Calculated properties

Q: What does ωB97M-V//r2SCAN+rVV10 give for the reaction Hf(hfac)2* + 2 F* → Hf vacancy + HfF2(hfac)2(g) at a top Hf atom (originally bonded to 6 F; already out on the surface, 6.3 Å from its lattice site) on fluorinated ($\bar{1}$11)-oriented slab of monoclinic HfO$_{2}$ with 18.3 × 10¹⁴ fluorine atoms per cm² (1.31 nm² supercell with the surface rebuilt) (remark: not checked against measurements; crowded by its periodic images; the surface has many rebuilt forms, and lower ones may exist; the surface is metastable, as it has a lower form)?
A: The desorption energy of the etch product is 3.57 eV.